* reaction Ni(acac)2(g) + 21/5 chd(g) → Ni(s) + 21/5 C6H6(g) + 3 C2H4(g) + 4 CO(g) + 26/5 H2(g), acac: acetylacetonate, chd: 1,3-cyclohexadiene: RPBE//rev-vdW-DF2 (remark: this method missed its lab check, putting depositions too far uphill) reaction energy (electronic) 4.19 eV, reaction free energy at 200 °C with each gas at 1 bar -4.82 eV, reaction free energy at 300 °C with each gas at 1 bar -6.38 eV, reaction free energy at 400 °C with each gas at 1 bar -7.94 eV
* diamond (Fd-3m) with In on 1.56% of the C sites (2.8×10²¹ cm⁻³), periodic array of neutral dopants, at the undoped r2SCAN lattice, no spin-orbit coupling: TASK on r2SCAN geometries (remark: not checked against measurements; its carriers are neither clearly free nor bound; the valence band edge is ill-defined) shift of the lowest majority-spin VBM-derived level upon doping -0.903 eV, spectral weight of the lowest majority-spin VBM-derived level 49 %, energy shift on doping of the second-lowest component of the split valence band maximum in the majority-spin channel 0.965 eV, spectral weight of the 2nd-lowest sublevel of the split VB edge for majority spin 45 %